Calculated properties

Task: estimate the r²SCAN+rVV10 result for the Rh(001)/P4mm-KNbO$_{3}$(001)/Rh(001) junction in short circuit (17 cation planes thick, ending in NbO2, fcc Rh strained to fit the film, abrupt single-domain model, planes counted from the interface that the polarization points away from) (remark: not checked against measurements).
Answer: layer-projected DOS at the Fermi energy, cation layer 1 0.17 per eV per cation, layer-projected DOS at the Fermi energy, cation layer 2 0.0048 per eV per cation, layer-projected DOS at the Fermi energy, cation layer 3 0.019 per eV per cation, layer-projected DOS at the Fermi energy, cation layer 4 0.00029 per eV per cation, layer-projected DOS at the Fermi energy, cation layer 5 0.0034 per eV per cation and layer-projected DOS at the Fermi energy, cation layer 6 8.1e-05 per eV per cation

Q: What does DFT-r2SCAN give for Cl at the Cu(111)/Ta-terminated rock-salt TaN(111) coincidence interface (one solute per 0.72 nm² of interface, lattice-matched at 13:9 surface cells with a 13.9° twist, mismatch strain of -2.3% and -2.3% taken up by TaN) (remark: not checked against measurements; an idealized interface, with no sites tried inside the TaN; the partner has distorted; the conductor would break within itself first)?
A: The free-surface segregation energy of a substitutional solute in copper, segregated to the Cu fracture surface (negative if bound) is -3.80 eV.